First-principles data

Calculations on hexagonal Ti₄CoAlN₂ (titanium cobalt aluminum nitride) (P6̄m2, #187) with PBEsol yield a mean density of states in a window of roughly ±0.2 eV centred on E_F of 0.726 states/eV per atom.
With r2SCAN, we obtain for tetragonal CoCuAl₂ intermetallic (P4/mmm, #123) (pressure: 4 GPa) a mean density of states in a window of roughly ±0.2 eV centred on E_F of 0.268 states/eV per atom, a mean magnitude of the group velocity on the Fermi surface of 7.762 10⁵ m/s, a spin polarization near E_F of 3.59 % and a largest single-site spin moment (m_max) of 0.743 μB.
Calculations on cubic CuZnAs (copper zinc arsenide) (F4̄3m, #216) (ε_biax = +2% in the (001) plane, all other strains zero) with PET-MAD-S 1.6 (machine-learned potential) yield an energy relative to the unstrained structure of 7.095 meV atom⁻¹ and an average in-plane stress (σ_xx + σ_yy)/2 (tensile > 0) of 3.277 GPa.
With PBE, we obtain for monoclinic ordered In₀.₈Ga₀.₂P₀.₂Sb₀.₈ (Cm, #8) (-1% (010) biaxial strain) an energy relative to the unstrained structure of 2.100 meV atom⁻¹ and an average in-plane stress (σ_xx + σ_yy)/2 (tensile > 0) of -0.871 GPa.